Computed values

Al2GaP3 [Cc] (+3% biaxial strain in the (001) plane, other dimensions held) was studied in GFN1-xTB (tight binding), where its E(ε) − E(0) equals 19.26 meV per atom and its average in-plane stress (tensile positive) equals 4.419 GPa.
Within DFT (r2SCAN), VMoO5 [I4mm] is found to have a near-Fermi-level density of states (DOS, window half-width ≈ 0.2 eV) of 0.292 states/eV per atom.